First-principles data

Al2SeS, sheet / HSE06@PBE (remark: doubtful) / CBM depth below vacuum: 3.6 eV
Ge2Bi2Se5, ultrathin sheet / mTASK / CBM depth below vacuum: 4.1 eV